## In8AlGaAs10 (Cm)
LDA results
remark: doubtful: it includes the strain energy of another functional's geometry
In4AlAs5–In4GaAs5 mixing energy (Imm2 endmembers as reference): 0.113 meV per atom